Ag2HfS2Se [C2/m] | r²SCAN (remark: doubtful) | electron effective mass: 2.14 m_0
arsenic pentachloride (AsCl5) [C2/m] | TASK | electron effective mass: 0.76 m_0
GaAl3P3Sb [R3m] | HSE | electron effective mass: 0.24 m_0
Zn3S2Te [P6_3mc] | GGA-PBEsol (remark: doubtful: the gap is so narrow that the bands may be inverted) | electron effective mass: 0.12 m_0
C20H14S2 [P2_1/c] | r2SCAN+D3(BJ) | electron effective mass: 2.22 m_0
chalcopyrite CuBSe2 [I-42d] | AM05 | electron effective mass: 0.42 m_0
C4H4GaI3N2 [P-1], -3.6% biaxial strain in the (010) plane, other dimensions held | rVV10 (remark: doubtful) | electron effective mass: 2.70 m_0
β-berlinite (aluminum orthophosphate), under biaxial strain of -2% in the (0001) plane | r²SCAN | electron effective mass: 0.54 m_0
HfTi3O8 [C222] | GGA-PBEsol | electron effective mass: 0.66 m_0
Mn2GeSe4 [I-42m], ε_[001] = -2.4%, uniaxial | HSE12s | electron effective mass: 0.58 m_0
C8H14O6Se2 [P-1] | rVV10 (remark: doubtful) | electron effective mass: 1.76 m_0
C4H12Si [Pnma], P = 8 GPa | r2SCAN+D3(BJ) | electron effective mass: 0.58 m_0
lanthanum arsenate (LaAsO4) [I4_1/amd] | r²SCAN | electron effective mass: 0.57 m_0
Li2HCl [R-3m] | vdW-DF-cx | electron effective mass: 0.48 m_0
Cs2SnIClBr2 [Pm] | r2SCAN+rVV10 | electron effective mass: 1.06 m_0
1T-hafnium disulphide, ε_[0001] = +2%, uniaxial | HSE12 | electron effective mass: 0.58 m_0